DFT results

## N_O point defect close to the interface of amorphous HfO$_2$ on amorphous InGa$_3$Zn$_2$O$_8$, a-InGa$_3$Zn$_2$O$_8$ side, 2.3 Å from interface 1, local coordination 2 Ga + 1 In
HSE06 hybrid DFT results
remark: one site in one model; a metastable level; the glass itself may hold the carrier; includes a wider rearrangement of the stack; not converged with the cell's size; this method missed its lab check
+3/+2 CTL referenced to the VBM of amorphous InGa$_3$Zn$_2$O$_8$: 2.48 eV
E$_C$ − E$_t$ (+3/+2, a-InGa$_3$Zn$_2$O$_8$): 0.38 eV
+3/+2 CTL referenced to the VBM of amorphous HfO$_2$: 1.99 eV
E$_C$ − E$_t$ (+3/+2, a-HfO$_2$): 3.56 eV
+2/+1 CTL referenced to the VBM of amorphous InGa$_3$Zn$_2$O$_8$: 2.07 eV
E$_C$ − E$_t$ (+2/+1, a-InGa$_3$Zn$_2$O$_8$): 0.79 eV